Computed values

[rVV10] YFeF6 (C2/m): highest spin magnetic moment among all atomic sites = 4.042 μ_B